Calculations on Pb$_{Ti}$ (6-fold site) in 413 MAX phase Ti$_4$AlN$_3$ (12.5% Pb substitution) with r2SCAN yield a ⟨d$_{NN}$⟩ (dopant site, 6-fold coordination) of 2.908 Å and a volume change per atom of 13.02 %.
Calculations on Sb substituting for Te in Ca2TeCl2 in P-3m1 (1 in 6) with r2SCAN yield a ⟨d$_{NN}$⟩ (dopant site, 6-fold coordination) of 3.167 Å.
Calculations on Cl$_{Te}$ in In$_4$BiTe$_2$ in I4$_1$/amd (1 of 8 replaced) with r2SCAN (remark: doubtful: the cells may differ in a second way, such as a distortion that only some of them made, so their differences needn't come from the stated change) yield a ⟨d$_{NN}$⟩ (dopant site, 6-fold coordination) of 3.161 Å and a volume change per atom of 0.846 %.
With r2SCAN, we obtain for Pb$_{Al}$ in KAg$_2$AlF$_6$ in R-3 (1 of 4 replaced) a ⟨d$_{NN}$⟩ (dopant site, 6-fold coordination) of 2.420 Å.
Calculations on Cu substituting for Mg (site 2 of 3) in Mg5Zn3O8 in R-3m (6.67% Cu) with HSE06 (remark: doubtful: the cell's symmetry or starting geometry may have kept it from a lower structure) yield a ⟨d$_{NN}$⟩ (dopant site, 6-fold coordination) of 2.129 Å.
Calculations on Se$_{Bi}$ (site 2 of 2) in BaBiO$_3$ in P-1 (1 of 6 replaced) with PBEsol (remark: doubtful: the cells may differ in a second way, such as a distortion that only some of them made, so their differences needn't come from the stated change) yield a ⟨d$_{NN}$⟩ (dopant site, 6-fold coordination) of 1.883 Å.
Calculations on La$_{Ti}$ in ramsdellite TiO$_2$ (1 of 8 replaced) with HSE06 yield a ⟨d$_{NN}$⟩ (dopant site, 6-fold coordination) of 2.413 Å and a volume change per atom of 13.23 %.
With PBEsol, we obtain for Sc$_{Ti}$ in TiGaF$_5$ in C2/c (1 of 4 replaced) a ⟨d$_{NN}$⟩ (dopant site, 6-fold coordination) of 2.026 Å and a volume change per atom of -0.118 %.
With r2SCAN+D3(BJ), we obtain for W substituting for V in NbVS5 in P21/m (1 in 4) (remark: doubtful: the cells may be in different spin or electronic states, so their differences needn't come from the stated change) a ⟨d$_{NN}$⟩ (dopant site, 6-fold coordination) of 2.433 Å and a volume change per atom of 1.260 %.
With HSE06, we obtain for Te$_{Ni}$ in Ni$_2$SiO$_4$ spinel (1 of 8 replaced) a ⟨d$_{NN}$⟩ (dopant site, 6-fold coordination) of 2.405 Å and a volume change per atom of 12.50 %.
With r2SCAN, we obtain for Zn$_{Cd}$ (site 3 of 3) in Cd$_7$S$_4$Se$_3$ in R3 (1 of 14 replaced) (remark: doubtful: the result may have an error that comes from the set-up or the analysis) a ⟨d$_{NN}$⟩ (dopant site, 6-fold coordination) of 2.775 Å.
With r2SCAN, we obtain for Pb substituting for Cu in Ba2Cu2SSe2 in C2/m (1 in 8) a ⟨d$_{NN}$⟩ (dopant site, 6-fold coordination) of 3.001 Å and a volume change per atom of 5.604 %.
Calculations on Si$_{Bi}$ (site 2 of 2) in SrPdBi$_2$O$_6$ in R3 (1 of 8 replaced) with r2SCAN yield a ⟨d$_{NN}$⟩ (dopant site, 6-fold coordination) of 1.853 Å and a volume change per atom of -6.073 %.
Calculations on Br$_{S}$ (site 1 of 2) in Sn$_4$AsSeS$_2$ in P2/m (1 of 8 replaced) with r2SCAN yield a ⟨d$_{NN}$⟩ (dopant site, 6-fold coordination) of 3.085 Å.
Calculations on Pb substituting for Sb (site 1 of 3) in Au5Sb3 in Pmm2 (1 in 12) with PBEsol yield a ⟨d$_{NN}$⟩ (dopant site, 6-fold coordination) of 3.007 Å and a volume change per atom of -0.608 %.
Calculations on Sn$_{V}$ (site 1 of 3) in HfZr$_3$V$_3$N$_7$ in R3m (16.7% Sn substitution) with r2SCAN (remark: doubtful: a label or description may not fit the structure that was computed) yield a ⟨d$_{NN}$⟩ (dopant site, 6-fold coordination) of 2.996 Å.
Calculations on As$_{Li}$ in ferroelectric LiTaO$_3$ in R3c (1 of 8 replaced) with r2SCAN (remark: doubtful: a label or description may not fit the structure that was computed) yield a ⟨d$_{NN}$⟩ (dopant site, 6-fold coordination) of 2.453 Å.
Calculations on Zr$_{Sn}$ in rocksalt SnTe (1 of 16 replaced) with r2SCAN (remark: doubtful: the run may have ended in a false, metastable or unconverged electronic or spin state) yield a ⟨d$_{NN}$⟩ (dopant site, 6-fold coordination) of 3.011 Å.
Calculations on Pd substituting for Ni in wolframite-type NiMoO4 in P2/c (1 in 4) with r2SCAN (remark: doubtful: a missing or small moment may come from starting with too little spin, or none) yield a ⟨d$_{NN}$⟩ (dopant site, 6-fold coordination) of 2.105 Å.
Calculations on Ir$_{Pd}$ (6-fold site) in Pd$_2$TlSe$_3$ in P-3m1 (1 of 12 replaced) with r2SCAN yield a ⟨d$_{NN}$⟩ (dopant site, 6-fold coordination) of 2.506 Å.
Calculations on O$_{N}$ (site 1 of 2) in Mg$_3$WN$_3$ in Cmcm (16.7% O substitution) with r2SCAN (remark: doubtful: the result may have an error that comes from the set-up or the analysis) yield a ⟨d$_{NN}$⟩ (dopant site, 6-fold coordination) of 2.205 Å.
With r2SCAN, we obtain for Be$_{Ga}$ (6-fold site) in Ga$_2$GeO$_5$ in Pnnm (1 of 8 replaced) (remark: doubtful: the result may have an error that comes from the set-up or the analysis) a ⟨d$_{NN}$⟩ (dopant site, 6-fold coordination) of 2.067 Å.
With r2SCAN, we obtain for Ge$_{Mo}$ (site 1 of 2) in delta-MoN in P6$_3$mc (1 of 16 replaced) (remark: doubtful: a reported test of magnetic order or of stability may not show what is said of it) a ⟨d$_{NN}$⟩ (dopant site, 6-fold coordination) of 2.310 Å.
Calculations on Al$_{Pb}$ in PbHfO$_3$ in R3c (1 of 6 replaced) with r2SCAN yield a ⟨d$_{NN}$⟩ (dopant site, 6-fold coordination) of 2.007 Å and a volume change per atom of -4.846 %.
With r2SCAN, we obtain for Na$_{Pb}$ (next to 2 S, 1 Se and 3 Te) in Pb$_5$SSe$_2$Te$_2$ in Cm (1 of 15 replaced) (remark: doubtful: the cells may differ in a second way, such as a distortion that only some of them made, so their differences needn't come from the stated change) a ⟨d$_{NN}$⟩ (dopant site, 6-fold coordination) of 3.142 Å and a volume change per atom of -2.577 %.
With r2SCAN, we obtain for Se$_{Bi}$ in CsNaTlBi in R3m (1 of 8 replaced) a ⟨d$_{NN}$⟩ (dopant site, 6-fold coordination) of 3.220 Å and a volume change per atom of -1.550 %.
With r2SCAN, we obtain for P$_{S}$ (site 1 of 2) in PbSnSSe in Cm (1 of 9 replaced) a ⟨d$_{NN}$⟩ (dopant site, 6-fold coordination) of 2.893 Å.
Calculations on Ga$_{Al}$ in InAlTe$_3$ in R3m (1 of 7 replaced) with r2SCAN+rVV10 (remark: doubtful: the cells may differ in a second way, such as a distortion that only some of them made, so their differences needn't come from the stated change) yield a ⟨d$_{NN}$⟩ (dopant site, 6-fold coordination) of 3.233 Å.
Calculations on Mo$_{Ag}$ (site 2 of 2) in Ag$_3$PSe$_4$ in Pmn2$_1$ (1 of 12 replaced) with r2SCAN yield a ⟨d$_{NN}$⟩ (dopant site, 6-fold coordination) of 2.768 Å and a volume change per atom of 3.291 %.
Calculations on P$_{N}$ (next to 6 Ta) in Ta$_3$MoN$_2$ in P3m1 (1 of 8 replaced) with r2SCAN yield a ⟨d$_{NN}$⟩ (dopant site, 6-fold coordination) of 2.323 Å.
With r2SCAN, we obtain for Fe$_{Ru}$ in BaRuO$_3$ in P6$_3$mc (16.7% Fe substitution) (remark: doubtful: the run may have ended in a false, metastable or unconverged electronic or spin state) a ⟨d$_{NN}$⟩ (dopant site, 6-fold coordination) of 1.888 Å and a volume change per atom of -1.768 %.
With r2SCAN, we obtain for P$_{Bi}$ in Bi$_2$MoO$_6$ in P4$_2$/mnm (1 of 8 replaced) (remark: doubtful: the cell's symmetry or starting geometry may have kept it from a lower structure) a ⟨d$_{NN}$⟩ (dopant site, 6-fold coordination) of 2.340 Å.